rutile cell of 8 TiO2 formula units with 2 Ti replaced with Y and 1 O atom removed, (101) epilayer commensurately strained on MoO2, most stable atomic arrangement identified, sp. gr. P1, crystallographic axes of ideal rutile by LDA (remark: not checked against measurements; undoped rutile TiO2 comes out much too soft; includes local shifts around the defects) → mean Ti polar displacement along the a axis 0.075 angstrom, avg. Ti polar shift ∥ b 0.081 angstrom, mean polar off-centring of titanium along the c axis 0.000 angstrom, polarization P from ionic displacements and formal charges 9.5 μC/cm²
perovskite SrTiO3:La,Al (1 La_Sr + 1 Al_Ti per 4 f.u.), most stable configuration found, fully relaxed, P2 symmetry, pseudocubic a ≤ b ≤ c by r²SCAN+rVV10 (remark: not checked against measurements; functionals disagree on whether it's polar; omits the quantum motion that keeps real SrTiO3 non-polar; includes local shifts around the defects) → mean Ti polar displacement along the a axis 0.000 angstrom, avg. Ti polar shift ∥ b 0.000 angstrom, mean polar off-centring of titanium along the c axis 0.006 angstrom, polarization P from ionic displacements and formal charges 0.4 μC/cm²
rutile cell of 8 TiO2 formula units with substitution of 2 P for Ti and 2 N for O, most stable ordering identified (C2), optimized at zero stress, undistorted rutile axes labeled so that a ≤ b by PBEsol (remark: not checked against measurements; the rutile cell is partly reconstructed; undoped rutile TiO2 comes out much too soft; includes local shifts around the defects) → mean Ti polar displacement along the a axis 0.137 angstrom, avg. Ti polar shift ∥ b 0.137 angstrom, mean polar off-centring of titanium along the c axis 0.000 angstrom, polarization P from ionic displacements and formal charges 65.4 μC/cm²
SrTiO3 (perovskite, 4 f.u. cell, 1 Hf in place of Ti), (111) film biaxially strained by +2%, P1 structure, pseudo-cubic cell with a ≤ b ≤ c by PBEsol (remark: not checked against measurements; for one orientation of the dopants; omits the quantum motion that keeps real SrTiO3 non-polar; includes local shifts around the defects) → mean Ti polar displacement along the a axis 0.072 angstrom, avg. Ti polar shift ∥ b 0.071 angstrom, mean polar off-centring of titanium along the c axis 0.099 angstrom
SrTiO3 perovskite (2 Sc_Ti + 1 O vacancy per 4 f.u.), lowest-energy configuration found, zero stress, space group Cm, pseudocubic axes with a ≤ b ≤ c by LDA (remark: not checked against measurements; omits the quantum motion that keeps real SrTiO3 non-polar; includes local shifts around the defects) → mean Ti polar displacement along the a axis 0.000 angstrom, avg. Ti polar shift ∥ b 0.117 angstrom, mean polar off-centring of titanium along the c axis 0.091 angstrom
16-formula-unit anatase TiO2 cell containing 1 Al_Ti and 1 F_O, lowest-energy configuration found, zero stress, space group Pm, axes of the ideal anatase cell with a ≤ b by PBEsol (remark: not checked against measurements; includes local shifts around the defects) → mean Ti polar displacement along the a axis 0.010 angstrom, avg. Ti polar shift ∥ b 0.000 angstrom, mean polar off-centring of titanium along the c axis 0.024 angstrom, polarization P from ionic displacements and formal charges 4.0 μC/cm²
8-formula-unit anatase TiO2 cell containing 1 substitutional La_Ti and 1 interstitial H_i, lowest-energy configuration found, zero stress, space group P1, axes of the ideal anatase cell with a ≤ b by r²SCAN+rVV10 (remark: not checked against measurements; includes local shifts around the defects) → mean Ti polar displacement along the a axis 0.038 angstrom, avg. Ti polar shift ∥ b 0.032 angstrom, mean polar off-centring of titanium along the c axis 0.056 angstrom
rutile TiO2 with 1 Al for Ti and 1 F for O in 8 formula units, lowest arrangement found, (110) film clamped to the lattice of RuO2, space group Cm, the ideal rutile cell's axes a ≤ b by LDA (remark: not checked against measurements; undoped rutile TiO2 comes out much too soft; includes local shifts around the defects) → mean Ti polar displacement along the a axis 0.010 angstrom, avg. Ti polar shift ∥ b 0.010 angstrom, mean polar off-centring of titanium along the c axis 0.129 angstrom